First-principles data

| Crystal | Space group | System | Method | Remark | Result |
|---|---|---|---|---|---|
| calcium magnesium sulfide CaMgS2 | Pmmn | - | MACE-MPA-0 (machine-learned potential) | - | average volume per atom 22 A^3/atom |
| Ta8Cr | I4/mmm | - | r2SCAN meta-GGA | - | lowest zone-center optical phonon frequency (negative if imaginary) 75.61 cm^-1 |
| C16H10HgN4O2 | P-1 | - | rVV10 | - | computed minimum vertical band gap 1.807 eV |
| Au2AgSn4 | R-3m | at 6 GPa | PET-MAD-S 1.6 (machine-learned potential) | - | average volume per atom 22 A^3/atom |
| NbCuNi intermetallic | Pma2 | - | SOGGA | - | computed electronic band gap 0.0 eV |
| O | Cmme | - | rVV10 | doubtful: it relaxed to a cell whose proportions differ from the given one's by over 8% | average volume per atom 12 A^3/atom |
| hafnium zirconium iron arsenide Hf4Zr2FeAs2 | Amm2 | -2% uniaxial strain along [010] | MACE-MPA-0 (machine-learned potential) | - | average volume per atom 19 A^3/atom |
| Hf2RuNiBi2 intermetallic | I-42d | - | SevenNet-0 (machine-learned potential) | without LO-TO splitting | highest optical phonon frequency at Γ 188 cm^-1 |
| Ca2TiGeO6 | I4/m | - | HSE06 hybrid DFT | - | ΔH_f -2.8 eV/atom |
| high-temperature hexagonal BaAl2O4 | - | +2.4% uniaxial strain along [0001], other dimensions held | MS2 | - | electron band mass 0.44 m₀ |
| La3Cu3Bi4 intermetallic | I-43d | -1% uniaxial strain along [110] | r2SCAN meta-GGA | - | average volume per atom 25 A^3/atom |
| IrAu7 intermetallic | Fm-3m | - | mBEEF | - | ΔH_f 0.2 eV/atom |
| EuAu intermetallic | Cmcm | -0.8% biaxial strain in the (001) plane | r2SCAN meta-GGA | - | magnetic moment per atom 3.6 Bohr magnetons per atom |
| Sc3Au4 intermetallic | I4/mmm | - | HSE06 hybrid DFT | - | electronic density of states near the Fermi level (within about 0.2 eV) 0.546 states/eV per atom |
| VHfCN | R3m | - | rev-vdW-DF2 | doubtful: it includes the strain energy of another functional's geometry | ΔH_f -1.2 eV/atom |
| palladium platinum zinc oxide Pd2PtZn2O8 | C2/m | - | r2SCAN meta-GGA | - | unit-cell parameter a 9.719 angstrom; length of lattice vector b 5.926 angstrom; c lattice constant 5.268 angstrom; density 7.453 g/cm3; average nearest-neighbor distance 1.989 angstrom; β angle of the conventional unit cell 101.7 ° |